a-InGaZnO₄, In atom (neighbours O at 2.12, 2.26 and 2.49 Å; H at 1.88 Å; nearest metal Ga at 2.87 Å; 1.88 Å from the defect) with the most spin in its sphere at an O vacancy with one H 2.7 Å away (charge 0; as H on metal; the missing O was bonded to 1 In, 1 Ga and 1 Zn; the metals nearest to the vacant site are In at 2.0 Å, Zn at 2.1 Å, Zn at 2.3 Å, Zn at 3.1 Å and In at 3.2 Å); HSE06 on r2SCAN geometries (remark: a learned potential made the glass; the structure isn't a minimum in HSE06; it may ionize in a larger cell; this form is never the stable one in HSE06); net s spin on the atom (in its PAW sphere): 0.181 electrons; net p spin on the atom (in its PAW sphere): 0.062 electrons; net d spin on the atom (in its PAW sphere): 0.001 electrons
amorphous Ga-Zn-O with Ga:Zn = 2:1, Ga atom (neighbours O at 1.87, 1.89 and 1.93 Å; nearest metal Ga at 2.98 Å; 3.31 Å from the defect) with the most spin in its sphere at an O vacancy holding one H (charge 0; as H on metal; the missing O was bonded to 2 Ga and 1 Zn; nearest metals Ga at 1.8 Å, Ga at 1.9 Å, Zn at 3.3 Å, Ga at 3.3 Å and Ga at 3.3 Å); r2SCAN meta-GGA (remark: a learned potential made the glass; the structure isn't a minimum in HSE06; it may ionize in a larger cell; this form is never the stable one in HSE06); net s spin on the atom (in its PAW sphere): 0.159 electrons; net p spin on the atom (in its PAW sphere): 0.096 electrons; net d spin on the atom (in its PAW sphere): 0.004 electrons